Task: estimate the PBEsol on rescaled r²SCAN geometries result for B migration by the interstitial mechanism in TaN [P-62m] (at rest B takes a site of N and pushes that atom out) (remark: not checked against measurements).
Answer: E$_{m}$ along [001] (no ZPE) 2.98 eV and diffusion barrier along [001] with r2SCAN zero-point correction 2.96 eV